| crystal | space group | experiment | method | shear modulus G [GPa] | elastic modulus (E) [GPa] |
|---|---|---|---|---|---|
| jeppeite (K$_{2}$O$_{13}$Ti$_{6}$) | C2/m, no. 12 | Young's modulus = 280 GPa (single crystal, whisker, tensile) | DFT-r2SCAN | 60 | 155 |